r2SCAN gives Cu$_{3}$LiZn$_{2}$ (space group P$\bar{3}$m1, trigonal) a volumetric mass density of 7.42 g cm⁻³, a cohesive energy (E$_{coh}$) of 2.80 eV/atom and a N(E$_{F}$) of 0.27 per eV per atom. r²SCAN+rVV10, from the Fermi surface gives B$_{2}$Rh$_{3}$Y (space group P6/mmm, hexagonal) an average plasma frequency of 4.96 eV. r2SCAN predicts that double perovskite Ba$_{2}$MoO$_{6}$Zn has an effective mass of electrons of 1.59 m_0. at 0 K, r²SCAN+rVV10 predicts that Cs$_{2}$Te$_{3}$ (space group Cmc2$_{1}$, orthorhombic) has a largest clamped electro-optic coefficient of 59.61 pm/V, a largest product of refractive index cubed and clamped Pockels coefficient of 1638.6 pm/V and a maximum clamped electro-optic figure of merit n³r/ε (ε along the field) of 134.71 pm/V. r²SCAN+D4 gives As$_{6}$IrLi$_{3}$ (space group R$\bar{3}$c, rhombohedral) a volumetric mass density of 5.65 g cm⁻³, an energy relative to the most stable decomposition products of 245 meV atom⁻¹ and a N(E$_{F}$) of 0.04 per eV per atom. r2SCAN gives BaBi$_{2}$O$_{4}$ (space group C2/m, monoclinic) a net magnetization of 0.0 μ_B/atom. r2SCAN gives Be$_{4}$GeRh (space group F$\bar{4}$3m, cubic) a volumetric mass density of 5.97 g cm⁻³, an energy relative to the most stable decomposition products of 112 meV atom⁻¹, a cohesive energy (E$_{coh}$) of 4.33 eV/atom and a N(E$_{F}$) of 0.17 per eV per atom. HSE06 predicts that In4GeSiS4 (space group P21/m) has a volume of 28 Å³ per atom. r²SCAN+rVV10 predicts that CaNPt (space group Pmmm, orthorhombic) has a volumetric mass density of 8.32 g cm⁻³, an energy relative to the most stable decomposition products of 18 meV atom⁻¹, a cohesive energy (E$_{coh}$) of 5.22 eV/atom and a N(E$_{F}$) of 0.30 per eV per atom. r2SCAN predicts that N$_{5}$Ta$_{4}$ (space group I4/m, tetragonal) has a volumetric mass density of 13.12 g cm⁻³, an energy relative to the most stable decomposition products of 52 meV atom⁻¹, a cohesive energy (E$_{coh}$) of 7.47 eV/atom and a N(E$_{F}$) of 0.16 per eV per atom. r²SCAN+rVV10 predicts that CsAgTe (space group P63/mmc) has a m$_{h}$* along the heaviest direction of 4.39 m_0, an energy separation between the highest and second-highest valence bands at the VBM k-point of 0.00 eV, a minimum CB to CB+1 separation ΔE$_{min}$ around the CBM of 0.50 eV and a closest approach in energy of the top valence band to the next lower band around the VBM of 0.00 eV. PBEsol predicts that GaSi$_{3}$Sr$_{2}$ (space group P3m1, trigonal) has an e-ph-limited resistivity at 300 K, minimised over current direction of 39.88 uOhm cm, a ratio of the largest to the smallest principal resistivity of 3.24, a resistivity due to phonon scattering at 77 K, calculated with Ziman's formula of 9.90 uOhm cm, a temperature coefficient of resistivity (TCR) due to electron-phonon scattering at 300 K of 0.36 % per K, a Drude transport lifetime τ$_{tr}$ at T = 300 K of 5.3 fs and a Drude plasma frequency ω$_{p}$ from PBEsol of 4.21 eV.